Calculated properties

Crystal & Symmetry & Theory & Calculated minimum direct band gap [eV] \\
\hline
TiSiO4 & F-43m & PBE+U & 4.333 \\